First-principles data

crystal & symmetry & case & theory & result \\
\hline
In2C3N6 & C2/m, No. 12 & - & hybrid DFT (HSE06) & length of lattice vector a 13.48 Å; b 3.662 Å; c-axis length 5.203 Å; density 4.524 g/cm³; average nearest-neighbor distance 1.382 Å; β (conventional cell) 88.81 degrees \\
Al2GaN3 & Imm2, No. 44 & - & DFT (r2SCAN) & length of lattice vector a 3.122 Å; b 9.364 Å; c-axis length 4.409 Å; density 4.270 g/cm³; average nearest-neighbor distance 1.896 Å; shortest center-to-vertex distance in the Ga coordination polyhedron 1.948 Å \\
GaInS2 & R3m, No. 160 & - & r2SCAN+D3(BJ) & length of lattice vector a 3.719 Å; c-axis length 47.82 Å; density 4.325 g/cm³; average nearest-neighbor distance 2.428 Å; shortest center-to-vertex distance in the Ga coordination polyhedron 2.369 Å; first-shell Ga bond distance (max.) 2.439 Å \\
Sc3As2S & Immm, No. 71 & -2% biaxial strain in the (100) plane & DFT (r2SCAN) & length of lattice vector a 3.858 Å; b 5.286 Å; c-axis length 11.21 Å; density 4.602 g/cm³; average nearest-neighbor distance 2.643 Å; shortest center-to-vertex distance in the Sc coordination polyhedron 2.643 Å \\